{"compound": "Sc3Ru2Ir", "space_group": "P-3m1", "system": "(10-10) surface, 7.8 Å film", "method": "r2SCAN", "average nearest-neighbor distance [Å]": 2.656, "geometric slab thickness excluding atomic radii [Å]": 6.452, "minimum interatomic distance [Å]": 2.576}
{"compound": "LaAgO (100) surface", "space_group": "P4/nmm, No. 129", "system": "8.0 Å thick", "method": "MS0", "theoretical bandgap energy [eV]": 0.23}
{"compound": "PdPt3Te8", "space_group": "R-3, No. 148", "method": "PBEsol", "remark": "doubtful: differences from other cells or methods may come from unequal k-meshes, smearings or other settings", "bulk modulus K [GPa]": 103}
{"compound": "BaCu2P4 (010) surface", "space_group": "Fddd, No. 70", "system": "5.0 Å thick", "method": "PET-OMAD-S (machine-learned potential)", "specific surface energy [J/m^2]": 0.67}
{"compound": "Cs2MoBr6", "space_group": "Fm-3m", "method": "r2SCAN", "density of states within about 0.4 eV of the Fermi energy [states/eV per atom]": 0.430, "spin polarisation near the Fermi level [%]": 99.87, "max. atomic spin moment m_s [μB]": 1.707}
{"compound": "WMoS4", "system": "isolated sheet", "method": "r2SCAN+rVV10", "VBM depth below vacuum [eV]": 6.07}
{"compound": "RbCrSe2 (11-20) surface", "space_group": "P-3m1, No. 164", "system": "3.8 Å thick", "method": "HSEsol", "max. atomic spin moment m_s [μB]": 3.261}
{"compound": "SnGe6Se3Te4", "space_group": "Cm, No. 8", "system": "Al atom occupying a Sn lattice site, 1/4 substitution", "method": "HSE06", "theoretical widest band gap in the vicinity of the Fermi level [eV]": 0.204, "theoretical energy gap between occupied and unoccupied states [eV]": 0.000}